corundum-type vanadium(III) oxide (R$\bar{3}$c) / optB88-vdW / density of states within about 0.4 eV of the Fermi level 0.780 states/eV per atom / spin polarisation near the Fermi level 48.14 % / largest spin moment on one atom 1.145 μB; vs expt.: ordered moment = 1.2 μB (for V)
lead dioxide (Pnma), Te at the Pb position, substitution level 1/8 / r2SCAN / density of states within about 0.4 eV of the Fermi level 0.119 states/eV per atom
LiPd$_{2}$ (Fd$\bar{3}$m) / LAK / density of states within about 0.4 eV of the Fermi level 0.439 states/eV per atom
CaY$_{2}$AlO (P4/mmm) / r2SCAN / density of states within about 0.4 eV of the Fermi level 0.423 states/eV per atom
V$_{2}$MoMn (P4/mmm), Re at the Mn position, substitution level 1/8 / SOGGA / density of states within about 0.4 eV of the Fermi level 0.626 states/eV per atom
La$_{2}$Pd$_{2}$Pb (P4/mbm) / mBEEF / density of states within about 0.4 eV of the Fermi level 0.555 states/eV per atom
Ba$_{3}$Ru$_{2}$ZnO$_{9}$ (P$\bar{3}$m1), neutral missing O atom (next to 2 Ru), supercell of 30 atoms / r2SCAN (remark: doubtful: the average over energy may be far from the value at the Fermi level itself, and can even change the other way) / density of states within about 0.4 eV of the Fermi level 0.639 states/eV per atom
MgZrIn$_{6}$ (P4/mmm), Cu at the Mg position, substitution level 1/4 / HSE06 / density of states within about 0.4 eV of the Fermi level 0.386 states/eV per atom
YNi6Ge6 (P-31m) / AM05 / density of states within about 0.4 eV of the Fermi level 0.553 states/eV per atom
Ti$_{2}$NbN$_{3}$ (Immm), W at the Ti position, doped with 25% tungsten and biaxially strained by -2% in the (010) plane / LDA / density of states within about 0.4 eV of the Fermi level 0.385 states/eV per atom
Mn$_{2}$Pt$_{9}$Sn (P4/mmm) / r2SCAN-L / density of states within about 0.4 eV of the Fermi level 0.705 states/eV per atom / spin polarisation near the Fermi level 19.46 % / largest spin moment on one atom 3.932 μB
Ge$_{3}$Si$_{5}$C$_{6}$ (P1) / LDA / density of states within about 0.4 eV of the Fermi level 0.111 states/eV per atom
Ag$_{12}$Ga$_{3}$Sn (P4/mmm), Li at the Ga position (site 2 of 2), substitution level 1/6 / HSE06 (remark: doubtful: the k-mesh, or the interpolation on it, may be too coarse) / density of states within about 0.4 eV of the Fermi level 0.291 states/eV per atom
EuPtGe (P213), La substituting for Eu, 1 in 8 / r2SCAN / density of states within about 0.4 eV of the Fermi level 1.827 states/eV per atom / spin polarisation near the Fermi level 85.59 % / net spin moment of the cell 48.95 μB / largest spin moment on one atom 6.877 μB
NbW$_{3}$S$_{7}$Se (Cm) / r2SCAN+D3(BJ) / density of states within about 0.4 eV of the Fermi level 0.266 states/eV per atom
Pd7Ni (Fm-3m), neutral Pd vacancy (next to 2 Ni and 10 Pd), 32-atom cell / PBEsol / density of states within about 0.4 eV of the Fermi level 1.573 states/eV per atom / spin polarisation near the Fermi level -30.00 % / largest spin moment on one atom 0.999 μB
Sc$_{5}$GeSe$_{5}$ (P$\bar{1}$), neutral Ge on the Sc site (site 3 of 3), supercell of 33 atoms / HSEsol / density of states within about 0.4 eV of the Fermi level 0.169 states/eV per atom
Ru2WNbO8 (Pmmm, No. 47), V_Ru (q = 0) (site 1 of 2), supercell of 36 atoms / LDA / density of states within about 0.4 eV of the Fermi level 0.571 states/eV per atom
Ta$_{2}$W$_{3}$S$_{8}$Se$_{2}$ (P1), Sb at the Ta position (site 2 of 2), substitution level 1/4 / HISS (remark: doubtful: the average over energy may be far from the value at the Fermi level itself, and can even change the other way) / density of states within about 0.4 eV of the Fermi level 0.172 states/eV per atom
SrNbIr$_{2}$Al (I$\bar{4}$m2), W at the Nb position, substitution level 1/5 / LDA / density of states within about 0.4 eV of the Fermi level 0.801 states/eV per atom
L12 Ni3Ge (Pm-3m), Cd substituting for Ge, 1 in 8 / r2SCAN / density of states within about 0.4 eV of the Fermi level 0.798 states/eV per atom
Ta$_{3}$Nb$_{3}$Pt$_{2}$ (R32) / MS2 / density of states within about 0.4 eV of the Fermi level 1.002 states/eV per atom
Mg$_{2}$Pd$_{3}$Si (R$\bar{3}$m), neutral Pd on the Si site, supercell of 24 atoms / vdW-DF3-opt1 / density of states within about 0.4 eV of the Fermi level 0.353 states/eV per atom
Ag12Zn3Ga (P4/mmm), neutral C interstitial, 32-atom cell / r2SCAN+SOC (remark: doubtful) / density of states within about 0.4 eV of the Fermi level 0.253 states/eV per atom